Calculated properties

Task: estimate the HSE06 result for the (10-10) facet of MgYAl4 [#164] (9.5-Å-thick slab) (remark: doubtful: it includes the strain energy of another functional's geometry).
Answer: specific surface energy 1.0 J/m2

Task: estimate the PBEsol result for the (100) surface of BaMn2Bi2 [I4/mmm] (6.8 Å film) (remark: not the ground state).
Answer: specific surface energy 0.7 J/m2

Task: estimate the PBEsol result for the (100) surface of Sn3O4 [Pbam] (10.9 Å film).
Answer: specific surface energy 0.3 J/m2

Q: What does r2SCAN give for the (100) facet of Cs2MgBr4 [#139] (10.7-Å-thick slab)?
A: The specific surface energy is 0.2 J/m2.

Q: What does WC give for the (11-20) facet of ScSb (scandium monoantimonide) [#194] (8.2-Å-thick slab) (remark: doubtful: it includes the strain energy of another functional's geometry)?
A: The specific surface energy is 1.1 J/m2.

Task: estimate the r2SCAN result for the (11-20) facet of NbW4Mo [#156] (9.0-Å-thick slab).
Answer: specific surface energy 3.3 J/m2

Q: What does PBEsol give for the (010) facet of CuSnBiTe3 [#11] (8.5-Å-thick slab)?
A: The specific surface energy is 0.3 J/m2.

Q: What does HSE12s give for the (101) facet of Sc2O [#141] (11.9-Å-thick slab) (remark: doubtful: it includes the strain energy of another functional's geometry)?
A: The specific surface energy is 1.7 J/m2.

Task: estimate the HSE06 result for the (010) facet of LaGa3 [#12] (10.6-Å-thick slab) (remark: doubtful: it includes the strain energy of another functional's geometry).
Answer: specific surface energy 1.0 J/m2

Q: What does HSE06 give for the (001) facet of Ti2Rh [#63] (8.7-Å-thick slab) (remark: doubtful: it includes the strain energy of another functional's geometry)?
A: The specific surface energy is 2.1 J/m2.

Q: What does MACE-MPA-0 (machine-learned potential) give for the (100) facet of RhAsS [#31] (9.1-Å-thick slab)?
A: The specific surface energy is 1.2 J/m2.

Q: What does SevenNet-l3i5 (machine-learned potential) give for the (10-11) facet of BaAl2Ti2O8 [#147] (8.2-Å-thick slab)?
A: The specific surface energy is 0.7 J/m2.

Task: estimate the SevenNet-0 (machine-learned potential) result for the (111) facet of VCr [#227] (13.3-Å-thick slab).
Answer: specific surface energy 3.1 J/m2

Task: estimate the r2SCAN+rVV10+SOC result for the (11-20) facet of Ti2WMoC4 [#160] (4.6-Å-thick slab) (remark: doubtful: it includes the strain energy of another functional's geometry).
Answer: specific surface energy 3.5 J/m2

Task: estimate the r2SCAN result for the (101) facet of Ca5Ag4Zn [#123] (3.6-Å-thick slab).
Answer: specific surface energy 0.8 J/m2

Q: What does HSE06 give for the (10-11) facet of Rh2Pd3 [#166] (9.4-Å-thick slab) (remark: doubtful: it includes the strain energy of another functional's geometry)?
A: The specific surface energy is 1.8 J/m2.